Calculated properties

At the DFT (r2SCAN) level, Zr6O (#162) shows a mean on site force constant (Zr) of 134 N/m and a mean on site force constant (O) of 144 N/m.

At the r2SCAN+rVV10 level, CuSbAs2 (#122) (temp. 600 K) shows a lattice thermal conductivity (a) of 4.7 W/(m K), a lattice thermal conductivity (b) of 4.7 W/(m K) and a lattice thermal conductivity (c) of 4.4 W/(m K).

According to DFT (r2SCAN), LaBiO4 (#14) (temp. 300 K) has a lattice thermal conductivity within one 100 nm grain (a) of 2.0 W/(m K), a lattice thermal conductivity within one 100 nm grain (b) of 2.9 W/(m K) and a lattice thermal conductivity within one 100 nm grain (c) of 3.1 W/(m K).

At the r2SCAN+rVV10 level, NdPdBi (#216) (temp. 600 K) shows a cubic forces at classical thermal displacements percent of harmonic of 23, a four phonon percent of heat carrying phonons scattering of 13 and a tunnelling percent of conductivity of 2.

According to DFT (r2SCAN), HfVGe (#129) has a net magnetic moment of 0.0 μB/atom.

According to DFT (r2SCAN), CmCl3 (#176) has a calculated band gap of 3.9 eV.

At the r2SCAN with spin–orbit coupling level, holes in BaZr2F10 (C2/c) (remark: The holes are so heavy that they may hop rather than move in bands, which the calculation assumes) shows a Seebeck coefficient at 900 K (doping 1e+18 per cm³) of 892 μV/K, a Seebeck coefficient at 900 K (doping 1e+19 per cm³) of 693 μV/K, a Seebeck coefficient at 900 K (doping 1e+20 per cm³) of 495 μV/K and a Seebeck coefficient at 900 K (doping 1e+21 per cm³) of 298 μV/K.

At the DFT (r2SCAN) level, Al5As3S3 (#25) shows a largest longitudinal e of 0.17 C/m², a largest longitudinal d of 2.9 pC/N, a largest shear d of 7.3 pC/N, a size of hydrostatic d of 0.1 pC/N, a largest longitudinal g of 39.5 mV m/N and a largest thickness coupling k2 of 0.4 %.